First-principles data

compound  symmetry  functional  V/N [Å³ per atom]
NaSrTiNbO6  F-43m  MACE-MPA-0 (machine-learned potential)  13